LaScTa2O8 (Cm), -1% biaxial strain in the (001) plane by GGA-PBEsol => energy relative to the unstrained cell 2.162 meV/atom, mean in-plane stress, positive in tension -2.430 GPa
Ge$_{2}$SiC (P$\bar{4}$m2), -1% equibiaxial strain in (100) by PET-MAD-S 1.6 (machine-learned potential) => energy relative to the unstrained cell 2.458 meV/atom, mean in-plane stress, positive in tension -2.437 GPa
2H ε-gallium selenide, under uniaxial strain of +2.4% in the [11$\bar{2}$0] direction by PBE+D3(BJ) => energy relative to the unstrained cell 3.358 meV/atom, uniaxial stress, positive in tension 1.887 GPa
zinc hexafluorostannate (ZnSnF$_{6}$) (Pm), -1.5% equibiaxial strain in (100) by PET-OMAD-S (machine-learned potential) => energy relative to the unstrained cell 2.383 meV/atom, mean in-plane stress, positive in tension -1.967 GPa
Al$_{4}$Ni$_{15}$Ti (P4/mmm), +0.75% equibiaxial strain in (110) by PET-OMat-S (machine-learned potential) => energy relative to the unstrained cell 1.390 meV/atom, mean in-plane stress, positive in tension 2.611 GPa
In$_{2}$PAs (I$\bar{4}$2d), under uniaxial strain of +1.5% in the [001] direction by GFN1-xTB (tight binding) => energy relative to the unstrained cell 0.720 meV/atom, uniaxial stress, positive in tension 0.556 GPa
γ-lithium phosphate, -2% equibiaxial strain in (001) by MACE-MPA-0 (machine-learned potential) => energy relative to the unstrained cell 3.988 meV/atom, mean in-plane stress, positive in tension -3.196 GPa
ZrSi$_{2}$O$_{6}$ (C222), +4.5% [001]/[100] shear strain by GGA-PBE => energy relative to the unstrained cell 2.053 meV/atom, shear stress 0.917 GPa